First-principles data

* W2CoB2 [Immm]: r²SCAN crystal density 14.65 g/cc, ΔE vs. competing phases -17 meV per atom, cohesion energy 7.03 eV/atom, density of states at the Fermi level 0.47 per eV per atom
* CrVO4-type indium(III) phosphate: PBEsol calculated minimum direct band gap 2.76 eV